First-principles data

- cubic La2O3 [Ia-3], Zr substituting for La (site 2 of 2), 1 in 16: SevenNet-l3i5 (machine-learned potential) substitution energy 0.63 eV
- Si$_{2}$CGe [No. 186], P$_{C}$ defect, 1 in 8: PBEsol (remark: doubtful: it includes the strain energy of another functional's geometry) substitution energy -0.68 eV
- TiMoS4 [P-6m2], P substituting for S (next to 3 Mo), 1 in 16: PBE+D3(BJ) substitution energy 1.71 eV
- indium gallium aluminum nitride In$_{3}$Ga$_{2}$AlN$_{6}$ [No. 8], Hg$_{Ga}$ defect (site 1 of 2), 1 in 6: r2SCAN substitution energy 4.65 eV
- Sn$_{2}$Pb$_{5}$S$_{4}$Se$_{3}$ [No. 5], As$_{S}$ defect (site 1 of 4), 1 in 8: PET-MAD-S 1.6 (machine-learned potential) substitution energy 1.08 eV
- Ag2PdO2 [C2/m], Li substituting for Pd, 1 in 7: SevenNet-0 (machine-learned potential) substitution energy -2.08 eV
- TiAl [P-6m2], Zr substituting for Ti, 1 in 18: MACE-MPA-0 (machine-learned potential) substitution energy 0.12 eV
- beta-Sn$_{3}$N$_{4}$, Ga$_{Sn}$ defect, 1 in 12: PBE+D3 (remark: doubtful: it includes the strain energy of another functional's geometry) substitution energy -0.15 eV
- Ti$_{2}$SiGe [No. 10], Ga$_{Ge}$ defect, under +1.5% of biaxial strain in the (001) plane (on the ordered crystal's own axes), 1 in 6: PBE (remark: doubtful: it includes the strain energy of another functional's geometry) substitution energy -0.10 eV
- lithium chloride LiCl [No. 166], Zn$_{Li}$ defect, under +1% of biaxial strain in the (111) plane, 1 in 16: MACE-MPA-0 (machine-learned potential) substitution energy 2.58 eV
- Zn$_{2}$BVAs$_{4}$ [No. 82], Si$_{B}$ defect, 1 in 4: SevenNet-0 (machine-learned potential) substitution energy -0.62 eV
- tetragonal GeO$_{2}$, In$_{Ge}$ defect, 1 in 8: SevenNet-0 (machine-learned potential) substitution energy 2.53 eV
- Ir-Rh-Al compound IrRhAl$_{4}$ [No. 139], Ni$_{Rh}$ defect, 1 in 4: PBE+rVV10L (remark: doubtful: it includes the strain energy of another functional's geometry) substitution energy 0.93 eV
- Y2CdS4 [I41/amd], In substituting for Cd, 1 in 4: LDA substitution energy 0.27 eV
- Ti$_{2}$CN [No. 123], Zr$_{Ti}$ defect (next to 4 C and 2 N), 1 in 16: PET-MAD-S 1.6 (machine-learned potential) substitution energy 0.61 eV
- sodium cadmium sulfide Na$_{2}$Cd$_{3}$S$_{4}$ [No. 215], Pt$_{Na}$ defect (site 2 of 2), 1 in 8: PBEsol substitution energy 3.64 eV
- Zr$_{2}$CS MAX phase, N$_{C}$ defect, 1 in 8: LDA (remark: doubtful: it includes the strain energy of another functional's geometry) substitution energy -2.28 eV
- indium arsenide InAs, Mg$_{In}$ defect, 1 in 16: LDA (remark: doubtful: it includes the strain energy of another functional's geometry) substitution energy -0.03 eV
- K3NaCr2O8 [P-3m1], Rb substituting for K (14-fold site), 1 in 6: r2SCAN substitution energy 0.09 eV
- antiperovskite AlLa$_{3}$C, Sb$_{Al}$ defect, 1 in 8: MACE-MPA-0 (machine-learned potential) substitution energy -2.07 eV
- YSc3AlN5 [R3m], C substituting for N (site 1 of 5), 1 in 15: PBEsol (remark: doubtful: it includes the strain energy of another functional's geometry) substitution energy 4.30 eV
- ZrSc$_{2}$As$_{2}$S$_{2}$ [No. 47], Se$_{S}$ defect (next to 2 Sc and 2 Zr), 1 in 8: LDA (remark: doubtful: it includes the strain energy of another functional's geometry) substitution energy 0.55 eV
- ZrTi4N5 [R-3m], O substituting for N (site 1 of 3), 1 in 20: r2SCAN substitution energy -1.67 eV
- AlGaAsSb [No. 156], Sn$_{Ga}$ defect, 1 in 9: PBE (remark: doubtful) substitution energy 0.70 eV